Formula; Functional; Remark; Result
the reaction HN(CH3)2* → N(CH3)2* + H* on Ru(0001); r2SCAN+rVV10//rev-vdW-DF2; the same calculation in rev-vdW-DF2 missed its lab check; "E_a from the adsorbed reactant 1.20 eV; energy of the activated complex relative to the reactant in the gas phase -0.41 eV"
dissociation of adsorbed cyclo[C(CH₂CH₃)CH₂CH₂CH₂CH₂CH] into cyclo[C(CH₂CH₃)CH₂CH₂CH₂CHCH]* and H* on Mo(110); optB88-vdW//rev-vdW-DF2; the same calculation in rev-vdW-DF2 missed its lab check; "E_a from the adsorbed reactant 0.20 eV; energy of the activated complex relative to the reactant in the gas phase -1.31 eV"
the reaction CH3CH(CH2)OH* → CH3CH(CH)OH* + H* on Rh(111); rev-vdW-DF2; this method missed its lab check; E_a from the adsorbed reactant 0.35 eV